DFT results

| crystal | symmetry | case | theory | volume [A^3/atom] |
|---|---|---|---|---|
| SnC | P3m1 | +2.4% biaxial strain in the (0001) plane | DFT-r2SCAN | 17 |
| Ge4S2SeTe | Cm, #8 | at 2 GPa | DFT-r2SCAN | 22 |
| Cd2HgTe3 | Imm2, #44 | - | SCAN+rVV10 | 34 |
| TiSi3C4 | P-4m2, #115 | at 4 GPa | PET-OMat-S (machine-learned potential) | 11 |
| Cu2AlGaI8 | C2 | - | PET-MAD-S 1.6 (machine-learned potential) | 37 |
| AlPdGa | P-6m2, #187 | - | DFT-HSE06 | 15 |
| GaAlP2 | Pmm2, #25 | - | DFT-PBEsol | 20 |
| Mo5Pt | Cmmm, #65 | - | DFT-PBEsol | 15 |